Relaxed structures from a DFT study of a Ge vacancy near the interface of SiO2 on Si0.5Ge0.5(001) strained to Si

They can include metastable forms and reference structures, such as a clean host or a free molecule. Learned potentials proposed many of the starting structures, and made any amorphous part.

A periodic cell (Ge43H6O69Si89, charge -3, net moment 1 μB), relaxed in r2SCAN:
207
Lattice="10.8886 0 0 0 10.8886 0 0.5626 0.159 30.5215" pbc="T T T"
O 2.898 8.158 0.12
O 8.414 2.665 0.246
Si 1.73 7.095 0.63
Si 1.37 1.257 0.735
Si 4.435 4.162 0.653
Si 3.958 9.317 0.662
Si 7.319 1.553 0.799
Si 7.548 7.376 0.812
Si 9.169 9.128 0.783
Si 9.466 3.774 0.891
Si 2.837 5.397 1.892
Si 8.345 5.493 2.021
Ge 0.171 8.249 1.991
Ge 5.654 8.247 1.971
Si 2.84 10.874 2.026
Ge 5.76 2.82 2.073
Ge 0.127 2.611 2.205
Si 8.313 10.825 2.152
Ge 4.247 6.77 3.342
Ge 4.256 1.392 3.38
Si 1.577 4.062 3.41
Si 7.075 4.162 3.509
Ge 9.749 6.793 3.454
Si 1.538 9.548 3.467
Si 6.927 9.548 3.517
Ge 9.653 1.263 3.621
Si 2.933 2.764 4.813
Si 2.923 8.18 4.778
Si 8.351 8.198 4.818
Si 8.36 2.781 4.898
Ge 0.214 5.382 4.868
Ge 5.61 5.435 4.872
Ge 5.579 10.897 4.897
Ge 0.208 10.804 4.981
Ge 1.613 6.808 6.238
Ge 1.634 1.374 6.287
Ge 7.015 1.392 6.285
Si 4.241 4.074 6.27
Si 9.712 4.07 6.306
Ge 7.04 6.827 6.273
Si 4.211 9.51 6.263
Si 9.656 9.479 6.309
Ge 0.205 2.728 7.699
Ge 5.635 2.769 7.695
Si 2.91 5.411 7.663
Si 8.359 5.414 7.685
Ge 0.196 8.163 7.674
Ge 5.641 8.225 7.681
Si 2.941 10.851 7.713
Si 8.341 10.862 7.682
Ge 4.316 1.349 9.135
Ge 9.686 1.335 9.117
Si 1.596 4.068 9.079
Si 7.035 4.08 9.105
Ge 4.252 6.8 9.073
Ge 9.7 6.787 9.108
Si 1.555 9.528 9.08
Si 7.018 9.555 9.119
Si 2.924 2.726 10.478
Si 8.371 2.759 10.529
Ge 11.069 5.347 10.493
Ge 5.645 5.417 10.498
Si 2.913 8.206 10.465
Si 8.366 8.216 10.492
Ge 11.081 10.83 10.534
Ge 5.753 10.923 10.626
Ge 1.613 6.737 11.838
Ge 1.536 1.431 11.909
Si 4.27 4.047 11.879
Ge 7.034 6.823 11.902
Si 4.224 9.58 11.868
Si 9.735 4.021 11.957
Si 9.636 9.546 11.958
Ge 7.225 1.395 12.155
Ge 11.018 8.068 13.179
Ge 5.631 8.282 13.235
Si 2.923 5.362 13.273
Si 8.335 5.378 13.294
Si 2.861 10.889 13.281
Ge 10.812 2.458 13.441
Ge 5.621 2.788 13.39
Si 8.742 0.089 13.709
Si 1.499 3.975 14.53
Si 1.399 9.5 14.529
Ge 4.212 6.907 14.611
Ge 9.635 6.774 14.73
Si 6.994 9.586 14.684
Ge 4.184 1.366 14.773
Si 7.006 4.142 14.795
Si 10.502 10.706 15.454
Si 8.377 2.534 15.754
Ge 11.104 5.334 16.002
Si 2.714 8.2 15.976
Si 2.914 2.906 16.112
Ge 5.69 5.677 16.091
Si 8.172 8.136 16.091
O 0.372 1.083 16.166
Ge 5.614 10.889 16.175
Si 9.879 3.67 17.145
Si 4.128 4.501 17.303
Si 1.766 6.519 17.337
Si 3.93 9.627 17.343
Si 9.327 9.726 17.253
Si 7.32 1.226 17.358
Si 0.51 1.995 17.499
O 2.107 2.335 17.473
Ge 6.815 7.124 17.755
O 2.977 5.543 17.888
O 8.358 10.916 17.875
H 3.018 10.581 18.045
H 9.498 4.147 18.488
O 4.95 3.89 18.59
O 10.047 9.003 18.569
O 6.833 1.988 18.748
O 1.052 7.123 18.684
O 11.06 1.141 18.866
Si 5.281 8.553 18.865
Si 6.28 3.378 19.346
Si 10.589 7.685 19.344
O 9.495 6.48 19.431
O 7.462 4.49 19.473
Si 7.923 6.052 19.627
O 5.916 9.821 19.743
O 4.715 7.531 20.052
Si 10.867 1.232 20.456
O 9.302 1.209 20.946
O 5.793 3.094 20.861
O 11.001 8.155 20.851
O 0.662 2.6 20.98
O 0.664 10.796 21.126
O 7.714 6.36 21.245
Si 5.623 10.396 21.221
O 4.609 0.764 21.3
O 3.216 2.947 21.519
Si 4.681 2.326 21.718
Si 4.545 7.669 21.65
O 1.56 4.965 21.834
Si 10.911 9.46 21.785
O 7.014 10.915 21.846
Si 1.71 3.335 21.956
O 3.016 7.275 22.011
Si 8.578 0.284 22.069
O 4.933 9.191 22.081
O 9.339 9.744 22.09
O 5.487 6.663 22.5
Si 6.996 6.113 22.67
Si 2.28 6.063 22.782
O 6.977 4.545 23.118
O 0.779 9.182 23.186
O 5.182 2.519 23.256
O 8.733 0.984 23.518
O 1.351 2.824 23.453
O 3.399 5.226 23.602
O 1.257 6.688 23.865
O 7.687 6.944 23.889
Si 6.184 3.496 24.073
H 1.808 3.206 24.208
Si 0.642 8.096 24.371
O 9.989 7.836 24.709
O 7.189 2.563 24.93
Si 8.104 1.226 24.978
O 5.317 4.369 25.128
Si 3.898 5.129 25.125
Si 8.589 7.239 25.198
O 7.223 10.812 25.427
O 1.379 8.639 25.688
O 2.743 4.234 25.829
O 4.058 6.6 25.768
O 9.343 1.49 25.984
O 8.814 5.85 26.017
O 7.948 8.364 26.182
O 5.441 8.862 26.212
H 2.831 10.604 26.317
Si 6.894 9.573 26.436
O 0.796 2.69 26.668
Si 4.546 7.674 26.886
Si 2.133 9.441 26.878
Si 10.179 2.253 27.137
Si 2.067 3.575 27.141
O 9.394 3.638 27.477
Si 9.023 5.224 27.503
O 3.231 8.398 27.5
O 3.175 2.636 27.843
O 5.344 4.165 27.903
O 6.943 10.192 27.934
O 5.408 6.841 27.983
O 1.064 9.956 27.975
O 1.652 4.775 28.122
O 10.236 6.047 28.217
O 10.351 1.186 28.343
O 5.427 1.46 28.257
O 7.632 5.407 28.295
Si 4.629 2.84 28.531
Si 6.048 5.473 28.59
Si 6.197 0.246 29.034
Si 0.621 5.541 29.109
Si 11.063 10.786 29.058
O 9.979 9.785 29.718
O 1.451 6.731 29.811
O 5.132 10.222 29.837
H 7.796 7.284 29.905
O 7.283 0.941 29.994
O 4.504 3.152 30.108
O 10.933 4.474 30.153
O 5.781 5.41 30.186
O 1.09 0.395 30.276
H 2.529 2.379 30.332

A periodic cell (Ge43H6O69Si89, charge -3, net moment 1 μB), relaxed in r2SCAN:
207
Lattice="10.8886 0 0 0 10.8886 0 0.5626 0.159 30.5215" pbc="T T T"
O 2.905 8.169 0.126
O 8.415 2.683 0.241
Si 4.446 4.17 0.65
Si 1.737 7.099 0.617
Si 1.365 1.255 0.723
Si 3.972 9.329 0.653
Si 7.323 1.56 0.782
Si 7.552 7.373 0.797
Si 9.19 9.126 0.791
Si 9.474 3.792 0.872
Si 2.85 5.411 1.895
Si 8.358 5.51 2.03
Ge 0.195 8.248 2
Ge 5.662 8.252 1.971
Si 2.853 10.89 2.024
Ge 5.77 2.824 2.072
Ge 0.134 2.634 2.194
Si 8.325 10.848 2.15
Ge 4.255 6.785 3.347
Ge 4.269 1.402 3.385
Si 1.58 4.085 3.415
Si 7.07 4.181 3.516
Ge 9.764 6.804 3.463
Si 1.547 9.571 3.472
Si 6.929 9.573 3.514
Ge 9.662 1.291 3.612
Si 2.945 2.782 4.816
Si 2.935 8.2 4.793
Si 8.361 8.216 4.823
Ge 5.59 0.031 4.912
Si 8.362 2.791 4.913
Ge 0.224 5.402 4.885
Ge 5.619 5.472 4.884
Ge 0.218 10.843 4.973
Ge 1.644 1.4 6.288
Ge 7.007 1.421 6.314
Si 4.249 4.104 6.267
Si 9.718 4.088 6.317
Ge 1.616 6.836 6.252
Ge 7.047 6.866 6.288
Si 4.225 9.528 6.279
Si 9.659 9.527 6.296
Ge 0.212 2.738 7.709
Ge 5.619 2.806 7.718
Si 2.928 5.444 7.673
Si 8.35 5.425 7.692
Ge 0.201 8.221 7.661
Ge 5.678 8.28 7.719
Si 2.955 10.889 7.715
Si 8.347 10.882 7.7
Ge 9.651 1.401 9.127
Si 7.091 4.046 9.129
Si 1.602 4.098 9.074
Ge 4.281 6.829 9.082
Ge 9.689 6.854 9.063
Si 1.584 9.547 9.085
Ge 4.34 1.334 9.159
Si 6.976 9.681 9.189
Ge 0.193 5.441 10.427
Si 2.936 2.745 10.476
Ge 5.665 5.398 10.478
Si 8.329 8.241 10.469
Si 2.981 8.267 10.489
Ge 11.06 10.853 10.497
Si 8.21 2.593 10.625
Ge 5.97 0.388 10.759
Si 9.659 4.109 11.749
Ge 1.699 6.723 11.805
Si 4.326 9.732 11.777
Ge 1.557 1.383 11.889
Si 4.369 3.968 11.89
Ge 7.022 6.833 11.889
Si 9.708 9.472 11.918
Ge 10.94 2.742 13.205
Si 3.009 5.324 13.241
Ge 11.102 8.023 13.178
Ge 5.598 8.307 13.178
Ge 5.821 2.603 13.296
Si 8.32 5.375 13.268
Si 2.907 10.878 13.292
Ge 8.582 1.918 13.62
Si 8.874 10.506 13.881
Si 1.566 4.027 14.569
Ge 4.227 6.915 14.595
Si 1.494 9.444 14.55
Ge 4.226 1.403 14.74
Ge 9.634 6.77 14.695
Si 6.864 4.222 14.759
Si 6.94 9.46 14.753
Si 10.6 10.5 15.571
Si 8.24 2.731 15.89
Ge 11.126 5.38 15.992
Si 2.769 8.157 16.003
O 11.11 1.073 16.128
Si 2.931 2.855 16.126
Ge 5.642 5.714 16.126
Si 8.163 8.055 16.141
Ge 5.59 10.871 16.161
Si 9.949 3.703 17.146
Si 4.107 4.48 17.327
Si 9.332 9.633 17.32
Si 7.298 1.154 17.354
O 2.082 2.234 17.441
Si 1.777 6.513 17.372
Si 3.963 9.597 17.371
Si 0.481 1.941 17.468
Ge 6.823 7.076 17.824
O 8.379 10.887 17.845
O 2.939 5.49 17.944
H 3.037 10.534 18.077
H 9.508 4.144 18.478
O 4.966 3.879 18.603
O 6.833 1.958 18.723
O 1.04 7.129 18.704
O 9.956 8.939 18.695
O 11.02 1.106 18.847
Si 5.313 8.537 18.901
Si 6.283 3.336 19.356
Si 10.574 7.623 19.412
O 7.485 4.423 19.515
O 9.515 6.389 19.494
Si 7.93 5.992 19.667
O 5.933 9.805 19.792
O 4.707 7.524 20.077
Si 10.855 1.194 20.441
O 9.295 1.181 20.949
O 5.795 3.02 20.863
O 10.999 8.092 20.917
O 0.667 2.558 20.959
O 0.651 10.752 21.105
O 4.587 0.718 21.348
O 7.708 6.323 21.276
Si 5.622 10.367 21.27
O 3.213 2.924 21.515
Si 4.669 2.288 21.732
Si 4.537 7.642 21.672
O 1.548 4.936 21.827
Si 10.905 9.432 21.803
Si 1.702 3.304 21.942
O 7.008 10.909 21.893
O 3.002 7.256 22.021
Si 8.579 0.268 22.087
O 4.944 9.153 22.127
O 9.335 9.725 22.11
O 5.465 6.615 22.511
Si 6.978 6.08 22.691
Si 2.259 6.039 22.777
O 6.973 4.511 23.132
O 0.779 9.182 23.21
O 5.163 2.5 23.269
O 1.338 2.791 23.438
O 8.752 0.984 23.528
O 3.378 5.205 23.601
O 1.232 6.665 23.857
O 7.65 6.922 23.911
Si 6.171 3.47 24.085
H 1.795 3.178 24.191
Si 0.625 8.073 24.373
O 9.965 7.822 24.687
O 7.173 2.536 24.945
Si 8.107 1.212 24.982
O 5.304 4.354 25.131
Si 3.887 5.116 25.12
Si 8.577 7.221 25.2
O 7.236 10.785 25.415
O 1.348 8.588 25.71
O 2.733 4.219 25.823
O 4.05 6.587 25.764
O 9.337 1.482 25.999
O 8.819 5.83 26.009
O 7.946 8.341 26.197
O 5.44 8.852 26.203
H 2.795 10.576 26.282
Si 6.895 9.557 26.43
O 0.792 2.68 26.682
Si 4.542 7.666 26.876
Si 2.115 9.417 26.872
Si 10.175 2.245 27.149
Si 2.066 3.568 27.14
O 9.394 3.632 27.492
Si 9.027 5.218 27.5
O 3.23 8.392 27.494
O 3.178 2.635 27.843
O 5.35 4.166 27.9
O 6.943 10.19 27.922
O 5.406 6.84 27.975
O 1.06 9.945 27.978
O 1.662 4.78 28.113
O 10.242 6.052 28.201
O 5.433 1.468 28.252
O 7.637 5.414 28.292
O 10.347 1.177 28.355
Si 4.631 2.844 28.53
Si 6.053 5.475 28.583
Si 6.204 0.25 29.02
Si 0.629 5.553 29.091
Si 11.059 10.773 29.062
O 9.972 9.77 29.72
O 1.458 6.744 29.794
O 5.138 10.228 29.824
H 7.823 7.301 29.882
O 7.298 0.938 29.976
O 4.502 3.161 30.106
O 10.94 4.486 30.134
O 5.791 5.415 30.179
O 1.083 0.373 30.285
H 2.516 2.36 30.298

A periodic cell (Ge43H6O69Si89, charge -3, net moment 1 μB), relaxed in r2SCAN:
207
Lattice="10.8886 0 0 0 10.8886 0 0.5626 0.159 30.5215" pbc="T T T"
O 2.894 8.17 0.123
O 8.41 2.678 0.247
Si 1.728 7.104 0.633
Si 1.368 1.269 0.743
Si 4.434 4.168 0.662
Si 3.954 9.327 0.667
Si 7.317 1.565 0.803
Si 7.545 7.388 0.815
Si 9.169 9.138 0.79
Si 9.466 3.783 0.893
Si 2.833 5.407 1.895
Si 8.345 5.506 2.022
Ge 0.171 8.259 1.996
Ge 5.65 8.259 1.975
Si 2.838 10.885 2.031
Ge 5.76 2.83 2.081
Ge 0.12 2.62 2.212
Si 8.311 10.838 2.156
Ge 4.241 6.782 3.345
Ge 4.252 1.404 3.386
Si 1.571 4.075 3.414
Si 7.073 4.177 3.512
Ge 9.745 6.807 3.458
Si 1.535 9.561 3.472
Si 6.921 9.564 3.52
Ge 9.644 1.277 3.629
Si 2.927 2.779 4.816
Si 2.921 8.194 4.782
Si 8.347 8.215 4.82
Si 8.354 2.799 4.905
Ge 0.21 5.396 4.872
Ge 5.607 5.449 4.875
Ge 5.574 10.911 4.903
Ge 0.203 10.818 4.982
Ge 1.608 6.822 6.241
Ge 1.624 1.39 6.288
Ge 7.009 1.407 6.291
Si 4.238 4.088 6.271
Si 9.704 4.092 6.311
Ge 7.034 6.847 6.272
Si 4.206 9.525 6.269
Si 9.653 9.493 6.313
Ge 0.192 2.741 7.699
Ge 5.629 2.786 7.701
Si 2.908 5.425 7.663
Si 8.356 5.445 7.687
Ge 0.194 8.179 7.678
Ge 5.639 8.24 7.688
Si 2.929 10.868 7.713
Si 8.335 10.876 7.686
Ge 4.306 1.359 9.134
Ge 9.675 1.35 9.122
Si 1.586 4.082 9.07
Si 7.034 4.106 9.098
Ge 4.245 6.816 9.076
Ge 9.692 6.822 9.12
Si 1.549 9.546 9.086
Si 7.019 9.568 9.128
Si 2.909 2.74 10.47
Si 8.347 2.775 10.523
Ge 5.646 5.438 10.497
Ge 11.069 5.371 10.482
Si 2.909 8.225 10.47
Si 8.389 8.271 10.524
Ge 11.053 10.829 10.541
Ge 5.746 10.938 10.622
Ge 1.593 6.769 11.84
Ge 1.536 1.419 11.896
Si 9.733 4.037 11.931
Si 4.244 4.074 11.859
Ge 7.042 6.85 11.893
Si 4.229 9.589 11.877
Si 9.59 9.648 12.037
Ge 7.206 1.41 12.153
Ge 10.986 8.105 13.168
Ge 5.667 8.317 13.248
Si 2.928 5.397 13.261
Si 8.338 5.387 13.274
Si 2.856 10.885 13.291
Ge 10.843 2.493 13.405
Ge 5.565 2.79 13.358
Si 8.77 0.332 13.893
Si 1.521 3.997 14.52
Si 1.433 9.455 14.54
Ge 4.28 6.888 14.614
Si 6.997 4.105 14.73
Ge 9.629 6.784 14.717
Si 7.022 9.647 14.7
Ge 4.167 1.365 14.789
Si 10.575 10.65 15.512
Si 8.316 2.377 15.602
Ge 11.086 5.322 15.982
Si 2.744 8.143 15.968
Si 2.908 2.919 16.122
Ge 5.741 5.633 16.111
Si 8.177 8.149 16.085
O 0.447 1.05 16.192
Ge 5.568 10.856 16.198
Si 9.829 3.578 16.968
Si 7.302 1.172 17.333
Si 4.143 4.492 17.315
Si 1.762 6.49 17.336
Si 9.352 9.697 17.278
Si 3.898 9.586 17.367
Si 0.504 1.992 17.506
O 2.081 2.412 17.501
Ge 6.838 7.125 17.763
O 2.986 5.533 17.89
O 8.366 10.897 17.865
H 2.966 10.521 18.069
H 9.175 4.071 18.192
O 4.951 3.892 18.62
O 10.017 8.97 18.622
O 6.882 2.034 18.678
O 1.058 7.117 18.678
O 11.054 1.156 18.879
Si 5.28 8.534 18.875
Si 6.293 3.373 19.349
O 9.525 6.42 19.443
Si 10.595 7.649 19.364
O 7.459 4.494 19.52
Si 7.938 6.053 19.648
O 5.904 9.809 19.754
O 4.724 7.506 20.061
Si 10.87 1.214 20.471
O 5.825 3.013 20.851
O 11.012 8.114 20.872
O 9.305 1.191 20.959
O 0.674 2.571 21.012
O 0.663 10.765 21.115
Si 5.621 10.369 21.24
O 4.596 0.728 21.34
O 7.735 6.383 21.263
O 3.238 2.942 21.503
Si 4.691 2.298 21.723
Si 4.55 7.639 21.658
Si 10.913 9.433 21.788
O 1.563 4.941 21.851
O 7.016 10.897 21.851
Si 1.734 3.312 21.969
O 3.018 7.253 22.015
Si 8.581 0.26 22.077
O 4.946 9.156 22.098
O 9.34 9.719 22.088
O 5.487 6.626 22.5
Si 7.006 6.108 22.678
Si 2.28 6.046 22.793
O 6.999 4.534 23.109
O 0.78 9.171 23.194
O 5.188 2.521 23.257
O 8.742 0.957 23.526
O 1.407 2.791 23.469
O 3.401 5.214 23.614
O 1.258 6.676 23.873
O 7.673 6.941 23.907
Si 6.199 3.493 24.069
H 1.861 3.187 24.22
Si 0.64 8.084 24.378
O 9.985 7.822 24.706
O 7.202 2.557 24.923
Si 8.112 1.218 24.983
O 5.338 4.373 25.124
Si 3.913 5.124 25.133
Si 8.586 7.236 25.209
O 7.226 10.811 25.438
O 1.369 8.624 25.7
O 2.767 4.222 25.843
O 4.068 6.596 25.772
O 9.352 1.489 25.986
O 8.809 5.847 26.026
O 7.955 8.367 26.194
O 5.447 8.861 26.218
H 2.824 10.594 26.305
Si 6.898 9.573 26.447
O 0.798 2.697 26.672
Si 4.55 7.673 26.89
Si 2.131 9.435 26.879
Si 10.183 2.255 27.14
Si 2.071 3.578 27.151
O 9.394 3.637 27.483
Si 9.021 5.222 27.512
O 3.233 8.396 27.501
O 3.168 2.636 27.866
O 5.336 4.17 27.909
O 6.943 10.194 27.944
O 5.411 6.844 27.989
O 1.069 9.958 27.98
O 1.653 4.787 28.119
O 10.233 6.049 28.224
O 10.356 1.188 28.345
O 5.428 1.465 28.258
O 7.63 5.402 28.305
Si 4.627 2.842 28.542
Si 6.046 5.474 28.598
Si 6.197 0.253 29.039
Si 0.621 5.547 29.112
Si 11.07 10.791 29.063
O 9.984 9.792 29.724
O 1.449 6.74 29.814
O 5.129 10.231 29.842
H 7.792 7.299 29.907
O 7.281 0.951 29.998
O 4.511 3.151 30.119
O 10.939 4.477 30.156
O 5.778 5.415 30.193
O 1.099 0.405 30.275
H 2.524 2.401 30.349

A periodic cell (Ge43H6O69Si89, charge -2), relaxed in r2SCAN:
207
Lattice="10.8886 0 0 0 10.8886 0 0.5626 0.159 30.5215" pbc="T T T"
O 2.908 8.162 0.143
O 8.417 2.67 0.262
Si 4.448 4.168 0.644
Si 1.738 7.089 0.621
Si 1.363 1.245 0.719
Si 3.977 9.323 0.655
Si 7.321 1.547 0.791
Si 7.554 7.363 0.795
Si 9.194 9.119 0.789
Si 9.479 3.785 0.872
Si 2.854 5.405 1.9
Si 8.36 5.505 2.032
Ge 0.195 8.241 2.003
Ge 5.668 8.244 1.975
Si 2.854 10.886 2.026
Ge 5.768 2.82 2.073
Ge 0.143 2.631 2.194
Si 8.329 10.837 2.159
Ge 4.258 6.78 3.349
Ge 4.268 1.398 3.386
Si 1.583 4.081 3.42
Si 7.068 4.178 3.516
Ge 9.764 6.799 3.466
Si 1.547 9.567 3.472
Si 6.93 9.562 3.526
Ge 9.669 1.289 3.61
Si 2.946 2.777 4.825
Si 2.937 8.196 4.792
Si 8.364 8.202 4.839
Ge 5.59 0.03 4.912
Si 8.364 2.785 4.911
Ge 0.227 5.4 4.885
Ge 5.621 5.469 4.886
Ge 0.22 10.842 4.973
Ge 1.619 6.831 6.249
Ge 1.645 1.393 6.294
Ge 7.007 1.416 6.312
Si 4.256 4.101 6.27
Si 9.723 4.083 6.313
Ge 7.047 6.847 6.302
Si 4.229 9.523 6.277
Si 9.667 9.526 6.296
Ge 0.22 2.742 7.711
Ge 5.621 2.8 7.723
Si 2.935 5.444 7.672
Si 8.358 5.405 7.705
Ge 0.207 8.219 7.656
Ge 5.683 8.281 7.721
Si 2.958 10.877 7.719
Si 8.352 10.884 7.697
Ge 9.668 1.389 9.127
Si 1.61 4.101 9.076
Ge 4.285 6.831 9.08
Ge 9.693 6.858 9.054
Si 1.587 9.535 9.089
Ge 4.337 1.329 9.162
Si 7.081 4.033 9.152
Si 6.986 9.684 9.189
Ge 0.214 5.466 10.417
Si 2.934 2.742 10.483
Ge 5.668 5.407 10.482
Si 8.333 8.239 10.465
Si 2.994 8.269 10.491
Ge 11.068 10.842 10.498
Si 8.25 2.595 10.64
Ge 5.97 0.384 10.752
Si 9.665 4.156 11.732
Ge 1.72 6.721 11.812
Si 4.33 9.744 11.787
Ge 1.54 1.388 11.893
Si 4.386 3.963 11.881
Ge 7.016 6.848 11.888
Si 9.718 9.457 11.912
Ge 10.902 2.76 13.177
Ge 11.124 8.027 13.18
Ge 5.589 8.306 13.186
Ge 5.827 2.638 13.342
Si 3.014 5.301 13.253
Si 8.326 5.408 13.264
Si 2.905 10.895 13.294
Ge 8.515 1.907 13.571
Si 8.854 10.507 13.861
Si 1.536 4.021 14.569
Ge 4.215 6.915 14.601
Si 1.498 9.458 14.555
Ge 4.234 1.401 14.748
Ge 9.643 6.788 14.7
Si 6.877 4.265 14.772
Si 6.934 9.455 14.756
Si 10.592 10.512 15.563
Si 8.236 2.737 15.856
Ge 11.124 5.392 15.995
Si 2.765 8.166 16.009
O 11.074 1.099 16.106
Si 2.919 2.861 16.119
Ge 5.634 5.733 16.142
Si 8.162 8.059 16.145
Ge 5.591 10.867 16.169
Si 9.944 3.707 17.125
Si 7.299 1.164 17.342
Si 4.099 4.483 17.331
Si 9.333 9.638 17.318
O 2.076 2.21 17.417
Si 1.775 6.522 17.379
Si 3.962 9.6 17.378
Si 0.47 1.941 17.463
Ge 6.826 7.086 17.832
O 8.386 10.902 17.823
O 2.935 5.496 17.943
H 3.033 10.548 18.063
H 9.446 4.14 18.437
O 4.96 3.872 18.594
O 6.845 1.979 18.701
O 1.036 7.138 18.703
O 9.957 8.945 18.686
O 11.01 1.105 18.835
Si 5.312 8.544 18.912
Si 6.28 3.341 19.355
Si 10.571 7.631 19.415
O 7.474 4.435 19.509
O 9.513 6.394 19.483
Si 7.931 5.997 19.675
O 5.935 9.812 19.791
O 4.711 7.523 20.075
Si 10.853 1.195 20.436
O 9.294 1.183 20.944
O 0.67 2.562 20.938
O 5.794 3.012 20.854
O 10.995 8.099 20.916
O 0.652 10.754 21.094
O 4.586 0.717 21.346
O 7.711 6.331 21.277
Si 5.623 10.369 21.275
O 3.214 2.926 21.502
Si 4.666 2.288 21.731
Si 4.536 7.639 21.675
O 1.547 4.936 21.821
Si 10.907 9.439 21.806
Si 1.701 3.304 21.931
O 7.01 10.91 21.892
O 3.001 7.252 22.013
Si 8.58 0.274 22.09
O 4.945 9.151 22.122
O 9.338 9.732 22.111
O 5.467 6.613 22.508
Si 6.98 6.08 22.696
Si 2.257 6.038 22.776
O 6.975 4.51 23.125
O 0.784 9.186 23.209
O 5.162 2.505 23.265
O 1.333 2.78 23.421
O 8.752 0.991 23.529
O 3.374 5.204 23.601
O 1.23 6.669 23.852
O 7.652 6.922 23.914
Si 6.171 3.472 24.084
H 1.78 3.162 24.182
Si 0.627 8.077 24.373
O 9.966 7.828 24.684
O 7.17 2.536 24.945
Si 8.105 1.213 24.985
O 5.307 4.36 25.127
Si 3.886 5.116 25.119
Si 8.58 7.223 25.202
O 7.236 10.785 25.415
O 1.35 8.59 25.711
O 2.737 4.216 25.826
O 4.046 6.588 25.764
O 9.332 1.48 26.006
O 8.824 5.832 26.014
O 7.947 8.341 26.2
O 5.44 8.851 26.203
H 2.793 10.58 26.293
Si 6.896 9.556 26.429
O 0.793 2.676 26.681
Si 4.541 7.665 26.875
Si 2.116 9.416 26.875
Si 10.176 2.244 27.15
Si 2.067 3.563 27.139
O 9.4 3.632 27.499
Si 9.029 5.218 27.502
O 3.231 8.391 27.499
O 3.177 2.63 27.848
O 5.35 4.163 27.905
O 6.943 10.187 27.924
O 5.407 6.838 27.976
O 1.061 9.936 27.989
O 1.663 4.772 28.116
O 10.241 6.052 28.211
O 5.436 1.466 28.266
O 7.639 5.411 28.298
O 10.352 1.176 28.36
Si 4.629 2.841 28.532
Si 6.054 5.474 28.58
Si 6.206 0.244 29.021
Si 0.629 5.545 29.09
Si 11.056 10.767 29.062
O 9.966 9.766 29.723
O 1.46 6.731 29.806
O 5.141 10.221 29.83
H 7.822 7.295 29.881
O 7.298 0.923 29.991
O 4.495 3.16 30.111
O 10.939 4.478 30.136
O 5.791 5.416 30.181
O 1.068 0.358 30.304
H 2.514 2.343 30.288
